Computed values

## Sr₂LaIn₃ (No. 65)
DFT-r2SCAN results
electrons per atom (filled shells, La 5d): 2.2
band centre from the Fermi level (filled shells, La 5d): -1.90 eV
electrons per atom (filled shells, La 4f): 0.1
band centre from the Fermi level (filled shells, La 4f): -0.96 eV
electrons per atom (filled shells, In 5s): 1.5
band centre from the Fermi level (filled shells, In 5s): -5.28 eV